First-principles data

1. cubic cadmium pyrotantalate (Cd₂Ta₂O₇) [Fd-3m, cubic], (001) plane strained biaxially by +1.5%: PBEsol (remark: doubtful) E(ε) − E(0) 4.800 meV/atom
2. rhombohedral ordered Si₀.₅Sn₀.₅ [R-3m, rhombohedral], (11-20) plane strained biaxially by -1%: PBEsol E(ε) − E(0) 2.241 meV/atom, average in-plane normal stress (+ tensile, − compressive) -1.343 GPa